Crystal; Case; Theory; Remark; Enthalpy minus the summed enthalpies of the isolated reactants, all at 298 K [kJ mol⁻¹]
reactant complex of the gas-phase protolysis MoO2Cl2 + (CH3)3CNH2 → MoO2((CH3)3CNH)Cl + HCl; spin singlet; PW6B95-D3(BJ)//ωB97X-D3(BJ); not checked against measurements; -81.2
exit-channel complex of the gas-phase MoCl₄ + SiH₃ → MoCl₃ + SiH₃Cl abstraction; quartet spin state; r²SCAN-D4//ωB97X-D3(BJ); not checked against measurements; -104.6
the reactant complex of the gas-phase reaction HfCp2Cl2 + Si(NH2)3 → HfCp2Cl + SiCl(NH2)3; "doublet; second reactant: a molecular model of a K centre, which is a threefold Si with an unpaired electron; surface modeled: silicon nitride"; PBE0-D3(BJ)//ωB97X-D3(BJ); "not checked against measurements; strong spin-orbit coupling is left out"; -27.6
the reactant complex of the gas-phase abstraction Rh(Me-amd)(CO)2 + H → Rh(CH3NC(CH3)NCH2)(CO)2 + H2; "doublet; Me-amd: N,N'-dimethylacetamidinate"; PW6B95-D3(BJ)//ωB97X-D3(BJ); not checked against measurements; -103.7